Calculated properties

At the DFT (PBE) level, the (0 1 0) surface of PtPdCu2 [C2/m, monoclinic] (4.1 Å thick film) shows a mean distance to the nearest neighbour of 2.580 Å, a distance between the film's outermost nuclei of 2.701 Å and a shortest distance between two atoms of 2.491 Å.

At the DFT (PBEsol) level, the (001) surface of Hf3C2N [I4/mmm] (13.7 Å film) shows a mean distance to the nearest neighbour of 2.217 Å, a distance between the film's outermost nuclei of 11.35 Å and a shortest distance between two atoms of 2.136 Å.

At the DFT (PBEsol) level, a nanosheet of SnGeSeO3 shows a mean distance to the nearest neighbour of 2.069 Å, a height between the outermost atoms of 3.589 Å, a lattice constant a of 6.256 Å, a lattice constant b of 11.00 Å, a mean distance from O to its 3 nearest neighbours of 2.047 Å and a mean distance from Se to its 3 nearest neighbours of 2.556 Å.

According to DFT (PBEsol), the (0 0 1) surface of rutile VO2 [P4_2/mnm, tetragonal] (5.6 Å thick film) has a mean distance to the nearest neighbour of 1.775 Å, a distance between the film's outermost nuclei of 4.413 Å and a shortest distance between two atoms of 1.741 Å.

According to DFT (r2SCAN), the (11-20) surface of wurtzite MgTe (6.9 Å thick film) has a mean distance to the nearest neighbour of 2.739 Å, a distance between the film's outermost nuclei of 4.879 Å and a shortest distance between two atoms of 2.715 Å.

According to DFT (PBEsol), the (1 1 1) surface of W3Ag [Pm-3m, cubic] (6.9 Å thick film) has a mean distance to the nearest neighbour of 2.728 Å, a distance between the film's outermost nuclei of 5.055 Å and a shortest distance between two atoms of 2.698 Å.

According to DFT (PBEsol), the (11-20) surface of ordered Cd0.2Hg0.2Zn0.6S [R3m, rhombohedral] (5.9 Å thick film) has a mean distance to the nearest neighbour of 2.336 Å, a distance between the film's outermost nuclei of 4.605 Å and a shortest distance between two atoms of 2.246 Å.

According to DFT (PBE), the (11-20) surface of PbSnSTe [R3m] (4.4 Å film) has a mean distance to the nearest neighbour of 2.760 Å, a distance between the film's outermost nuclei of 2.229 Å and a shortest distance between two atoms of 2.644 Å.

According to DFT (PBEsol), a (001) film of SnGeO4 (about 8 Å thick ({101} on the underlying tetragonal axes), with Te for the outermost O) has a mean distance to the nearest neighbour of 2.131 Å, a height between the outermost atoms of 12.27 Å and a distance from a replaced site to the nearest atom of the rest of the film of 3.585 Å.

According to DFT (PBEsol), the (101) surface of ZnIn2 [I4/mcm] (8.4 Å film) has a mean distance to the nearest neighbour of 2.796 Å, a distance between the film's outermost nuclei of 7.114 Å and a shortest distance between two atoms of 2.662 Å.

According to DFT (PBEsol), the (001) surface of MnNbSi2 [P21] (4.8 Å film) (remark: doubtful) has a mean distance to the nearest neighbour of 2.349 Å, a distance between the film's outermost nuclei of 3.947 Å and a shortest distance between two atoms of 2.314 Å.

According to DFT (PBEsol), the (1 1 0) surface of SrAg2 [Imma, orthorhombic] (10.1 Å thick film) has a mean distance to the nearest neighbour of 2.897 Å, a distance between the film's outermost nuclei of 9.202 Å and a shortest distance between two atoms of 2.725 Å.